{"formula": "Ca2Zn4Ga3Al", "sg": "C222", "case": "Pb-on-Ga substitution (5-fold site), sublattice concentration 1/9", "xc": "AM05", "remark": "doubtful: it includes the strain energy of another functional's geometry", "ΔE_sub [eV]": 0.81}
{"formula": "SnTe3", "sg": "P4/nmm", "case": "(100) surface, 4.4 Å slab", "xc": "PBEsol+D3", "remark": "doubtful", "electron work function [eV]": 3.91}
{"formula": "HfTiMoCu", "sg": "P4mm", "case": "(110) surface, 4.6 Å slab", "xc": "DFT-PBEsol", "DOS near E_F (about ±0.2 eV) [states/eV per atom]": 1.000}
{"formula": "Ba3Mg4La", "sg": "P4/mmm", "xc": "DFT-HSE06", "calculated VBM–CBM gap [eV]": 0.00}
{"formula": "antifluorite K2Po", "case": "neutral missing Po atom, calculated in a cell of 24 atoms", "xc": "MS0", "calculated largest spacing between adjacent energy levels near the Fermi level [eV]": 1.396, "calculated E_gap (HOMO-LUMO) [eV]": 0.691}
{"formula": "SiO2", "sg": "C2/c", "experiment": "SiO2 (phase not stated): band gap = 9.0 eV (300 K)", "xc": "DFT-HSE06", "calculated largest spacing between adjacent energy levels near the Fermi level [eV]": 7.611, "calculated E_gap (HOMO-LUMO) [eV]": 7.611}
{"formula": "KTlCl4", "sg": "I4_1/a", "xc": "HSE12s", "calculated VBM–CBM gap [eV]": 4.00}
{"formula": "LiAuP2", "sg": "C2/m", "xc": "DFT-HSE06", "calculated largest spacing between adjacent energy levels near the Fermi level [eV]": 0.773, "calculated E_gap (HOMO-LUMO) [eV]": 0.773}
{"formula": "Cr3Si-type Mo3Al", "case": "Pd-on-Al substitution, sublattice concentration 1/8", "xc": "DFT-r2SCAN", "DOS near E_F (about ±0.4 eV) [states/eV per atom]": 0.484}
{"formula": "TiSi2", "sg": "P3_212", "case": "Ca-on-Ti substitution, sublattice concentration 1/9", "xc": "DFT-HSE06", "ΔE_sub [eV]": 3.91}
{"formula": "In3PSb2", "sg": "Cm", "case": "(010) surface, 20.1 Å slab", "xc": "DFT-HSE06", "calculated VBM–CBM gap [eV]": 0.81}
{"formula": "orpiment (As2S3)", "case": "Br-on-S substitution (site 1 of 3), sublattice concentration 1/24", "xc": "DFT (LDA)", "remark": "doubtful: it includes the strain energy of another functional's geometry", "ΔE_sub [eV]": 0.12}
{"formula": "Sc3Pt2Sn3", "sg": "P-62m", "xc": "DFT-r2SCAN", "unit-cell edge length a [Å]": 7.442, "cell parameter along the c axis [Å]": 3.404, "theoretical density [g/cc]": 8.963, "average nearest-neighbor distance [Å]": 2.841, "closest atom–atom distance [Å]": 2.835}
{"formula": "Si3Ge2Sn", "sg": "Cm", "case": "(010) surface, 8.0 Å layer with hydrogen surface passivation", "xc": "BLYP", "conduction band minimum below the vacuum level [eV]": 3.14}
{"formula": "Ge8S3Se3Te2", "sg": "Cm", "case": "sheet, 1 layer", "xc": "DFT (LDA)", "remark": "doubtful", "conduction band minimum below the vacuum level [eV]": 3.87}
{"formula": "Ta5C2N3", "sg": "Cm", "xc": "vdW-DF-cx", "DOS near E_F (about ±0.4 eV) [states/eV per atom]": 0.460}